Computed values

When the bimolecular gas-phase abstraction step SiH₃ + SiF₄ → SiH₃F + SiF₃ is calculated with ωB97M-V//ωB97X-D3(BJ), the ΔrH(298 K) is 54.4 kJ/mol, the ΔG of reaction at 100 °C and 1 bar is 46.7 kJ/mol, the ΔG of reaction at 200 °C and 1 bar is 44.9 kJ/mol, the ΔG of reaction at 300 °C and 1 bar is 43.1 kJ/mol and the ΔG of reaction at 400 °C and 1 bar is 41.3 kJ/mol.

When the gas-phase reaction TaI5 + H2S → TaI4(SH) + HI is calculated with CCSD(T)//PBE0-D3(BJ) (remark: not checked against measurements), the ΔH_rxn at 298 K is 17.2 kJ/mol.

When the gas-phase reaction Co(EtCp)2 → Co(EtCp) + EtCp is calculated with optB88-vdW//PBE0-D3(BJ) (remark: not checked against measurements; a ground state's spin is unsure), the ΔrH(298 K) is 396.9 kJ/mol.

We ran ωB97M-V//ωB97X-D3(BJ) on the gas-phase oxidative addition Ir(C2H4)Cp + HI → IrH(C2H4)CpI (remark: this method missed its lab check on transition metals' reaction enthalpies) and found that its ΔrH(298 K) is -231.0 kJ/mol, its ΔG of reaction at 100 °C and 1 bar is -173.6 kJ/mol, its ΔG of reaction at 200 °C and 1 bar is -157.9 kJ/mol, its ΔG of reaction at 300 °C and 1 bar is -142.2 kJ/mol and its ΔG of reaction at 400 °C and 1 bar is -126.4 kJ/mol.

We ran ωB97M-V//ωB97X-D3(BJ) on the reaction of Pt(CH₃)₂(CO)₂ with SiH₄ to form Pt(SiH₃)(CH₃)(CO)₂ and CH₄ in the gas phase (remark: not checked against measurements) and found that its ΔrH(298 K) is -91.4 kJ/mol, its ΔG of reaction at 100 °C and 1 bar is -89.7 kJ/mol, its ΔG of reaction at 200 °C and 1 bar is -89.2 kJ/mol, its ΔG of reaction at 300 °C and 1 bar is -88.6 kJ/mol and its ΔG of reaction at 400 °C and 1 bar is -87.9 kJ/mol.

We ran r2SCAN-D4//ωB97X-D3(BJ) on the gas-phase reaction Zr(N(CH3)2)4 + Si(OH)(NH2)3 → Zr(OSi(NH2)3)(N(CH3)2)3 + HN(CH3)2 (second reactant: a molecular model of a silanol on nitride; surface modeled: silicon nitride) (remark: not checked against measurements; the new group bends back onto the metal, which a surface may not allow) and found that its ΔrH(298 K) is -84.2 kJ/mol.

When the gas-phase reaction SbH2(OSiMe3) → SbH + SiMe3(OH) is calculated with r2SCAN-D4//PBE0-D3(BJ) (remark: not checked against measurements), the ΔH_rxn at 298 K is 100.9 kJ/mol.

When the gas-phase reaction Al(N(CH3)2)2Cl → Al(N(CH3)2)2 + Cl is calculated with rev-vdW-DF2//PBE0-D3(BJ) (remark: not checked against measurements), the ΔrH(298 K) is 486.9 kJ/mol.

We ran CCSD(T)//ωB97X-D3(BJ) on ScBr₃ + AlH₃ → ScHBr₂ + AlH₂Br (gas-phase ligand exchange) (remark: not checked against measurements) and found that its ΔrH(298 K) is 64.8 kJ/mol.

We ran r2SCAN-D4//ωB97X-D3(BJ) on the gas-phase silylation MoBr4 + SiH4 → Mo(SiH3)Br3 + HBr (remark: not checked against measurements) and found that its ΔrH(298 K) is 99.0 kJ/mol.

We ran ωB97M(2)//PBE0-D3(BJ) on the gas-phase reaction AlEt3 + NH3 → AlEt2(NH2) + C2H6 (remark: not checked against measurements) and found that its ΔH_rxn at 298 K is -111.2 kJ/mol.

When the gas-phase reaction Al(OtBu)3 → Al(OH)(OtBu)2 + Me2C=CH2 is calculated with ωB97M(2)//PBE0-D3(BJ) (remark: not checked against measurements), the ΔH_rxn at 298 K is 64.0 kJ/mol.

When the gas-phase reaction RhCl(PF3)2 → Rh(PF3)2 + Cl is calculated with rev-vdW-DF2//PBE0-D3(BJ) (remark: not checked against measurements), the ΔrH(298 K) is 367.0 kJ/mol.

We ran r2SCAN-D4//PBE0-D3(BJ) on the gas-phase reaction AlH3(NEtMe2) + NH3 → AlH2(NH2)(NEtMe2) + H2 (remark: not checked against measurements) and found that its ΔH_rxn at 298 K is -68.6 kJ/mol.

When HfF₄ + Si₂H₆ → HfHF₃ + SiH₃SiH₂F (gas-phase ligand exchange) is calculated with PBE0-D3(BJ)//ωB97X-D3(BJ) (remark: not checked against measurements), the ΔrH(298 K) is 101.0 kJ/mol.

We ran r2SCAN-D4//PBE0-D3(BJ) on the gas-phase reaction AsI3 + NH3 → AsI2(NH2) + HI (remark: not checked against measurements) and found that its ΔH_rxn at 298 K is 63.9 kJ/mol.

We ran PBE0-D3(BJ)//ωB97X-D3(BJ) on the gas-phase reaction WF6 + SiH3NHSiH3 → W(N(SiH3)2)F5 + HF (second reactant: a molecular model of an imide bridge; surface modeled: silicon nitride) (remark: not checked against measurements) and found that its ΔrH(298 K) is 39.8 kJ/mol.

When the gas-phase reaction SiI3N(C(CH3)(NCH(CH3)2))(CH(CH3)2) → SiI2N(C(CH3)(NCH(CH3)2))(CH(CH3)2) + I is calculated with PBE0-D3(BJ), the ΔrH(298 K) is 247.4 kJ/mol and the molar reaction entropy at 298 K, 1 bar is 148 J/(mol K).

We ran r2SCAN-D4//ωB97X-D3(BJ) on the bimolecular gas-phase insertion step SiH₂ + Nb(CH₃)₃Cl₂ → Nb(SiH₂CH₃)(CH₃)₂Cl₂ (remark: the same calculation in ωB97M-V missed its lab check on transition metals' reaction enthalpies) and found that its ΔrH(298 K) is -250.6 kJ/mol.

We ran r2SCAN-D4//PBE0-D3(BJ) on the gas-phase reaction AlH2(hfac) → Al(hfac) + H2 (hfac: hexafluoroacetylacetonate) (remark: not checked against measurements) and found that its ΔrH(298 K) is 146.9 kJ/mol.

When the gas-phase reaction C6H6 → cyclo[CCHCHCHCHCH] + H is calculated with rev-vdW-DF2//PBE0-D3(BJ), the ΔrH(298 K) is 464.6 kJ/mol.

When the gas-phase reaction SiF2(CH3)2 → SiF(CH2)(CH3) + HF is calculated with CCSD(T)//PBE0-D3(BJ) (remark: not checked against measurements), the ΔrH(298 K) is 391.9 kJ/mol.

We ran r2SCAN-D4//ωB97X-D3(BJ) on the gas-phase reaction HfCpCl3 + cyclo[NHSiH2NHSiH2] → Hf(NHSiH2NHSiH2(cyclo[CHCHCHCHCH]))Cl3 (second reactant: a molecular model of a silazane ring of two Si; surface modeled: silicon nitride) (remark: not checked against measurements; the new group bends back onto the metal, which a surface may not allow; a structure keeps a stray imaginary mode) and found that its ΔrH(298 K) is -25.4 kJ/mol.

When the gas-phase reaction GaI3 + NH3 → GaI2(NH2) + HI is calculated with CCSD(T)//PBE0-D3(BJ) (remark: not checked against measurements), the ΔH_rxn at 298 K is 75.9 kJ/mol.

We ran ωB97M-V//ωB97X-D3(BJ) on the gas-phase oxidative addition Ru(CO)3 + N2H4 → Ru(NH2)2(CO)3 (remark: this method missed its lab check on transition metals' reaction enthalpies) and found that its ΔrH(298 K) is -231.8 kJ/mol, its ΔG of reaction at 100 °C and 1 bar is -167.7 kJ/mol, its ΔG of reaction at 200 °C and 1 bar is -150.6 kJ/mol, its ΔG of reaction at 300 °C and 1 bar is -134.0 kJ/mol and its ΔG of reaction at 400 °C and 1 bar is -117.6 kJ/mol.

When the gas-phase reaction P(NEt2)3 → PH(NEt2)2 + EtN=CHMe is calculated with CCSD(T)//PBE0-D3(BJ) (remark: not checked against measurements), the ΔH_rxn at 298 K is 88.5 kJ/mol.

When the gas-phase reaction Ni(EtCp)2 → NiH(EtCp) + cyclo[C(CHCH3)CHCHCHCH] is calculated with r2SCAN+rVV10//PBE0-D3(BJ) (remark: not checked against measurements), the ΔrH(298 K) is 268.4 kJ/mol.

When the gas-phase abstraction ReCl5 + SiH3 → ReCl4 + SiH3Cl is calculated with r2SCAN-D4//ωB97X-D3(BJ) (remark: the same calculation in ωB97M-V missed its lab check on transition metals' reaction enthalpies; strong spin-orbit coupling is left out), the ΔrH(298 K) is -164.3 kJ/mol.

When the gas-phase reaction Be(OiPr)2 → Be(OH)(OiPr) + propene is calculated with CCSD(T)//PBE0-D3(BJ) (remark: not checked against measurements), the ΔH_rxn at 298 K is 52.6 kJ/mol.

When the gas-phase reaction Rh(hfac)(CO)2 + NH3 → Rh(NH2)(CO)2 + Hhfac (hfac: hexafluoroacetylacetonato) is calculated with CCSD(T)//PBE0-D3(BJ) (remark: not checked against measurements), the ΔH_rxn at 298 K is 170.1 kJ/mol.

When the gas-phase reaction Ga(iBu)Cl2 → GaHCl2 + Me2C=CH2 is calculated with CCSD(T)//PBE0-D3(BJ) (remark: not checked against measurements), the ΔH_rxn at 298 K is 110.9 kJ/mol.

We ran RPBE//PBE0-D3(BJ) on the gas-phase reaction SiH3I → SiHI + H2 (remark: not checked against measurements) and found that its ΔrH(298 K) is 162.6 kJ/mol.